Task: estimate the HSE06 result for Sc4PSe3 (space group Pm-3m).
Answer: calculated E_gap 0.00 eV

Q: What does HSE06 give for In3ZnAsTe4 (space group P1) (on the lattice of ZnIn3AsSe4)?
A: The calculated Eg^dir is 1.687 eV.